Simulation summary

| Compound | Case | Theory | Remark | Result |
|---|---|---|---|---|
| Sn_2 cluster on the clean TiN(100) surface | most stable cluster geometry obtained, surface reaction not included | GGA-PBEsol | the same calculation in r2SCAN+rVV10 missed its lab check | binding energy per atom against isolated adatoms (positive if bound) 0.29 eV; energy to detach one atom as an isolated adatom 0.58 eV |
| Cu_4 cluster on α-cristobalite SiO2(101) (2.4 OSiMe3/nm², 2.4 OH/nm²) | most stable cluster geometry obtained, surface reaction not included | HSE06+D3(BJ)//r2SCAN+rVV10 | the same calculation in r2SCAN+rVV10 missed its lab check; an atom lies within the surface; may include a change of the surface itself; includes the cost of raising sunken adatoms to the surface | binding energy per atom against isolated adatoms (positive if bound) 1.32 eV |
| Ru_5 on fully CH3-terminated Si(111) (one CH3 on each top Si atom) | most stable cluster geometry obtained, surface reaction not included | r2SCAN+rVV10 | this method missed its lab check; may include a change of the surface itself; an atom lies within the surface; includes the cost of raising sunken adatoms to the surface | binding energy per atom against isolated adatoms (positive if bound) -1.66 eV; energy to detach one atom as an isolated adatom -0.39 eV |